Q: What does r²SCAN give for CmPt (space group Pnma)?
A: The largest local moment is 6.80 μB, the magnetisation μ$_{0M}$ is 0.00 T, the Fermi-level spin polarization magnitude is 0.0 % and the energy gain of the FM state over the most stable alternative spin configuration is -15 meV per magnetic atom.

Q: What does r²SCAN give for Mn$_3$Ge$_2$Te$_6$ (space group P-31c)?
A: The largest local moment is 4.47 μB, the magnetisation μ$_{0M}$ is 0.18 T and the energy gain of the FM state over the most stable alternative spin configuration is -54.5 meV per magnetic atom.

Q: What does r²SCAN give for Os$_4$Co$_3$CuO$_{12}$ (space group Im-3)?
A: The largest local moment is 1.95 μB, the magnetisation μ$_{0M}$ is 0.00 T and the Fermi-level spin polarization magnitude is 85 %.

Task: estimate the r²SCAN result for MnCoBaOS$_2$ (space group Pmm2).
Answer: largest local moment 3.63 μB, magnetisation μ$_{0M}$ 0.00 T and energy gain of the FM state over the most stable alternative spin configuration -174.8 meV per magnetic atom